shorted MIM capacitor with a wurtzite Al0.86Sc0.14N(0001) dielectric and Al(111) electrodes, film: 8 cation layers, single domain, alloy ordering: zigzag minority-cation chains, electrodes: FCC Al strained to film, interfaces: abrupt by PBEsol with a finer k-mesh on r2SCAN+rVV10 geometries (remark: the same calculation in HSE06 missed its lab check; an electrode reconstructed) => electron barrier (interface that the polarization points away from) 1.04 eV, electron barrier (interface that the polarization points toward) 1.26 eV, hole barrier (interface that the polarization points away from) 2.39 eV, hole barrier (interface that the polarization points toward) 2.16 eV
initially bare Ge(100), with buckled dimers (p(2×2)), after adsorbing 9.4 S per nm², reaction H2S(g) → S(surface) + H2(g), 1.28 nm² cell by rev-vdW-DF2//r2SCAN+rVV10 (remark: r2SCAN+rVV10 missed its lab check on metals; a rebuilt layer, which a real surface needn't reach) => mean reaction energy (from zero up to this coverage) -0.79 eV
am-Ga2O3, O atom (bonded to 3 Ga; 3.49 Å from the defect) at interstitial H (charge -1; as a hydroxyl; nearest metals Ga at 2.4 Å, Ga at 2.5 Å, Ga at 2.7 Å, Ga at 2.7 Å and Ga at 2.8 Å) by HSE06 on r2SCAN geometries (remark: such values missed their lab check; a learned potential made the glass; metals trap two of the electrons) => quadrupole coupling C_Q of ¹⁷O 4.76 MHz
HBr/m-ZrO2(001) (clean surface), coverage 0.93 per nm², reacted: split into Br (on Zr) and H (on O), 1 Br-H bond opened by HSE06-D3//r2SCAN+rVV10 (remark: not checked against measurements; the surface is metastable, as it has a lower form) => reactive adsorption energy from the gas (negative if exothermic) -3.19 eV
a single Mg adatom at a close-packed step of V(110) by transition-state theory on r2SCAN+rVV10 with PBEsol's prefactor (remark: this method missed its lab check on barriers; the search for paths was incomplete; a saddle lies slightly off the traced path; the program warned about an electronic state) => rate per path of descending the step by a hop (25 °C) 2.1e-05 s⁻¹, rate per path of descending the step by a hop (100 °C) 0.057 s⁻¹, rate per path of descending the step by a hop (250 °C) 480 s⁻¹, rate per path of descending the step by a hop (400 °C) 71000 s⁻¹
HCOOH* → HCO* + OH* step on chd-precovered Ru(0001) (1.3 chd nm⁻²), 1.59 nm² cell, chd: 1,3-cyclohexadiene by harmonic transition-state theory on RPBE//rev-vdW-DF2 (remark: an adsorbed state may be short-lived; the search may have missed a lower arrangement of the layer) => log10 of the backward rate constant in s⁻¹ (300 °C, per site at unit coverages) 5.6
hexagonal N6Ta5 [P63/mcm, no. 193], bound C–vacancy pair, with the vacancy on the N site,, C coordinated by 5 Ta and 1 N by r2SCAN (remark: the real crystal is probably full of vacancies, unlike this ideal one) => Bader charge of C -1.72 e, Bader volume of C 11.7 Å³
CH3CH2I on Br-precovered Mo(110) (5.3 Br/nm²), simulation cell of 1.12 nm² in the surface plane by r2SCAN+rVV10//rev-vdW-DF2 (remark: the same calculation in rev-vdW-DF2 missed its lab check on clean surfaces) => adsorption energy (negative if bound) -1.05 eV, change in adsorption energy from the clean surface (positive if weaker) 0.50 eV
layer of (001)-oriented m-HfO2 with an amorphous SiO2 underlayer, O atom (bonded to 3 Hf at 2.02 to 2.09 Å; 2.5 Å from the defect's centre; 3.3 Å into the monoclinic HfO2 from the interface) at an O vacancy (charge -1; spin moment 1 μB; 2.5 Å into the monoclinic HfO2 from the interface) in a stack by r2SCAN ΔSCF on HSE06 geometries (remark: atoms' shifts narrowly missed their lab check; one small model of the interface; the mean of any spin-split line) => core-level O 1s binding-energy shift (relative to the mean line inside the monoclinic HfO2 without the defect) -0.57 eV
(V_O + H) complex near the interface of a HfO2/SiO2 stack on a Si(001) substrate, a-SiO2, 0.1 Å from interface 1 = upper Si(001) surface in contact with SiO2 by HSE06 (remark: one site in one model; not checked against measurements) => passivation reaction energy (negative if exothermic) exchanging atoms with H2 molecules (Fermi level at mid-gap of Si) 0.67 eV
RuSi [Pm-3m], Os migration by the vacancy mechanism, starting from Os on Si's site and a vacancy of Si, whose lowest pair has Os moved to Ru's site by PBEsol on r2SCAN geometries (remark: not checked against measurements; activation energies built on it missed their lab check) => migration barrier (in all three dimensions) 1.95 eV, top of the highest hop in which the guest moves (above the lowest guest-vacancy pair) 1.95 eV
hexagonal zirconium diboride (ZrB2) [P6/mmm, no. 191], AlB2-type phase, stretched in the [2-1-10] direction under uniaxial stress conditions by PBEsol => true tensile stress (at 1% tensile strain) 5.34 GPa, true tensile stress (at 2.5% tensile strain) 12.8 GPa, true tensile stress (at 5% tensile strain) 24.0 GPa, true tensile stress (at 7.5% tensile strain) 33.3 GPa, true tensile stress (at 10% tensile strain) 41.2 GPa
HfC [Fm-3m], Ni on C's site by r2SCAN (remark: not checked against measurements) => solution energy (against bulk Ni and diamond) 3.66 eV
oxidation by aqueous H2O2 of the Si–Si bond in silicon modeled as a SiH(SiH3)2–SiH3 cluster, stepwise oxidative pathway, 1 M etchant, 6 added explicit waters by r2SCAN-D4/SMD//B3LYP-D4 (remark: this method missed its lab check; the change with temperature is unreliable) => log10 of the Eyring rate per bond in s⁻¹ (80 °C, 1 mol/L of etchant) -0.8
reaction Co(acac)3* → Co(acac)2* + acac* on Si-terminated CoSi2(111) precovered with 5.4 Cl per nm², 1.49 nm² cell, acac: acetylacetonate by rev-vdW-DF2 (remark: this method missed its lab check on clean surfaces' barriers; the barrier may be far too high, as the path may not begin at the reactant's lowest pose; a lower path may have been missed; DFT didn't follow the whole path) => activation barrier from the adsorbed reactant 0.85 eV, energy of the transition state relative to the gas-phase reactant -0.21 eV
clean (111)A surface of GaAs with 2×2 reconstruction, reaction Si2H6(g) → SiH3* + SiH3* (dissociative adsorption; SiH3 goes to the Ga atom and SiH3 to the As atom) at two bonded surface atoms (bare Ga and bare As), 1.66 nm² slab cell by transition-state theory on rev-vdW-DF2//r2SCAN+rVV10 (remark: r2SCAN+rVV10 missed its lab check on barriers) => log10 of the rate of crossing the barrier in s⁻¹ (from the gas at 1 Torr, per free site, 400 °C) -8.9, log10 of the rate of crossing the barrier in s⁻¹ (from the gas at 1 Torr, per free site, 550 °C) -6.9, log10 of the rate of crossing the barrier in s⁻¹ (from the gas at 1 Torr, per free site, 700 °C) -5.6, log10 of the rate constant of crossing the barrier in s⁻¹ (from the adsorbed state, 400 °C) -0.6, log10 of the rate constant of crossing the barrier in s⁻¹ (from the adsorbed state, 550 °C) 1.6, log10 of the rate constant of crossing the barrier in s⁻¹ (from the adsorbed state, 700 °C) 3.2
SnF4(001) facet, reaction SnH* + F* + SiH4(g) → SnH2* + SiH3F(g) at a top Sn atom (originally bonded to 6 F), lateral cell area of 1.65 nm² by RPBE//r2SCAN+rVV10 (remark: not checked against measurements; a state may be metastable) => reaction energy of the ligand's uptake -0.85 eV
ferroelectric Pca2_1 Hf0.5Zr0.5O2(001) film sandwiched between Ti-terminated TiN(111) electrodes under short-circuit conditions, 8 cation planes thick, ordered alloy, rock-salt TiN strained to fit the film, abrupt single-domain model, polarization counted from cubic fluorite, with Nb in place of the metal of the electrode's first plane at its top interface, polarized away from the top interface, at the interface that the polarization points away from by r2SCAN+rVV10 (remark: not checked against measurements; the film became distorted at an interface) => areal density of contacts from the film's O to the electrode's Nb 22.7 per nm², shortest length of contacts from the film's O to the electrode's Nb 2.09 Å, mean length of contacts from the film's O to the electrode's Nb 2.20 Å, areal density of contacts from the film's Zr to the electrode's Nb 12.6 per nm², shortest length of contacts from the film's Zr to the electrode's Nb 2.97 Å, mean length of contacts from the film's Zr to the electrode's Nb 3.44 Å
an O vacancy near the interface of HfO2/SiO2 on Si0.75Ge0.25(001) strained to Si, 2.6 Å into the amorphous SiO2 from interface 1, the upper (001) face of Si0.75Ge0.25 against SiO2, total charge 0, reaction: among the atoms of Si-Si + a free H atom, a step that breaks Si-H and forms Si-Si and Si-H by LC-ωPBE (remark: one path at one site in one model; the start was held apart, and is no minimum; not checked against measurements) => reaction energy (final less initial state) -2.41 eV
gaseous GeH3I, name: iodogermane by binary-encounter-Bethe (BEB) theory on Hartree-Fock orbitals with an ωB97M-V threshold (remark: this method missed its lab check) => peak total electron-impact ionization cross section 10.3 Å²
wurtzite gallium nitride [P63mc, no. 186], Ca_{Ga}–P_{N} complex, charge 0, spin 1/2, about C3v symmetry, nucleus: Ga with 4 N at 1.96 to 1.97 Å, 3.06 Å from the atom with the most spin by HSE06 => quadrupole coupling eQVzz/h of ⁶⁹Ga 1.12 MHz, field-gradient asymmetry η 0.00, net spin on the atom (in its Voronoi cell) 0.001 electrons, net s spin on the atom (in its PAW sphere) -0.001 electrons, net p spin on the atom (in its PAW sphere) -0.004 electrons
am-In2O3, O atom (neighbours In at 2.13 Å (which has 6 O), In at 2.17 Å (6 O), In at 2.21 Å (5 O), In at 2.31 Å (6 O); 2.37 Å from the defect) at an O vacancy holding one H (charge +1; as H on metal; the missing O was bonded to 4 In; nearest metals In at 2.0 Å, In at 2.4 Å, In at 2.5 Å, In at 2.6 Å and In at 3.4 Å) by HSE06 on r2SCAN geometries (remark: such values missed their lab check; a learned potential made the glass) => quadrupole coupling C_Q of ¹⁷O 1.22 MHz, field-gradient asymmetry η 0.21
amorphous ternary oxide containing indium and zinc in a mole ratio of 2 to 1, O atom (bonded to 4 In at 2.11 to 2.40 Å), pristine, quenched model 5 by LAK on r2SCAN geometries (remark: such values missed their lab check; a learned potential made the glass) => quadrupole coupling C_Q of ¹⁷O 2.76 MHz
low quartz (silica), point defect B_{i}, net magnetization 0 μB (q = -1), 1 μB (q = -2), metastable geometry for q = -2 by r2SCAN => mass-weighted displacement ΔQ between the charge states (-1/-2) 3.58 amu^½ Å, largest displacement of an atom between the charge states (-1/-2) 0.48 Å
SiO2 on pseudomorphic Si0.75Ge0.25(110) with the in-plane lattice constant of Si, Si dangling bond (backed by three Si, a centre of the Pb family) near the interface, 0.7 Å into the Si0.75Ge0.25 from interface 2, total charge 0, reaction: Si-H + H2O → Si-OH + H2 by RPBE (remark: one path at one site in one model; the bonds that change differ from those named; the reactants have a lower arrangement; not checked against measurements) => forward barrier 1.00 eV
(20-25)[1-210] symmetrical tilt boundary in hexagonal close-packed titanium by r2SCAN (remark: this method missed its lab check) => grain boundary energy 0.675 J/m², excess volume per area 0.10 Å
a single Sb adatom on Al(100) by RPBE (remark: the same calculation in r2SCAN+rVV10 missed its lab check on barriers) => hopping diffusion barrier in the easiest direction 0.643 eV
aqueous H2O2 oxidation, with HCl participating, of the Si–Ge bond in a cluster mimicking SiGe (Si(GeH3)2(OH)-GeH3), nonconcerted oxidation, 3 additional explicit H₂O, 1 M preformed etchant complex by PBE0-D3(BJ)/SMD//B3LYP-D4 (remark: this method missed its lab check; a structure keeps a stray imaginary mode) => Gibbs energy of the second transition state relative to the separated reactants (Si-O forms, Ge-O forms, Si-Ge breaks and O-O breaks, 25 °C) 103.0 kJ/mol
interstitial C atom in the vicinity of the a-HfO2/a-InGaZn4O7 interface, 4.5 Å into the amorphous InGaZn4O7 from interface 2, bonded to 3 O at charge +4, bonded to 1 Ga + 2 O at charge +2 by TASK (remark: one site in one model; shallow levels aren't counted) => stable charge with the Fermi level at the VBM of amorphous InGaZn4O7 4 e, stable charge with the Fermi level at the CBM of amorphous InGaZn4O7 2 e
amorphous ternary oxide containing indium and zinc in a mole ratio of 1 to 5, Zn atom (bonded to 4 O; 2.49 Å from the defect) at interstitial H (charge +1; as a hydroxyl; nearest metals Zn at 2.3 Å, Zn at 2.4 Å, Zn at 2.5 Å, Zn at 2.5 Å and Zn at 2.8 Å) by r2SCAN (remark: such values missed their lab check; a learned potential made the glass) => quadrupole coupling C_Q of ⁶⁷Zn 22.9 MHz, field-gradient asymmetry η 0.81
CH3C(CH2)CH3 on Ni(111) by optB88-vdW//rev-vdW-DF2 (remark: the same calculation in rev-vdW-DF2 missed its lab check on binding energies) => harmonic free energy of adsorption at 10 Pa (200 °C) 0.22 eV, harmonic free energy of adsorption at 10 Pa (300 °C) 0.49 eV, harmonic free energy of adsorption at 10 Pa (400 °C) 0.75 eV
amorphous ternary oxide containing indium and zinc in a mole ratio of 1 to 2, Zn atom (bonded to 4 O; 3.82 Å from the defect) at interstitial H (charge -1; as a hydroxyl; nearest metals Zn at 2.2 Å, Zn at 2.4 Å, Zn at 2.5 Å, In at 2.7 Å and In at 2.7 Å) by r2SCAN (remark: such values missed their lab check; a learned potential made the glass; metals trap two of the electrons, and in HSE06 such forms are almost never as stable as charge +1; includes a lasting rearrangement of the glass; the sign means little, as η is near 1) => quadrupole coupling C_Q of ⁶⁷Zn 22.9 MHz, field-gradient asymmetry η 0.92